DFT results

| Compound | Space group | Theory | Result |
|---|---|---|---|
| KZnAlAs2 | P3m1 | r2SCAN+rVV10 | G-modulus 31 GPa; E 76 GPa |
| Ba4InO | Cmcm | optB86b-vdW | volume 36 Å3/atom |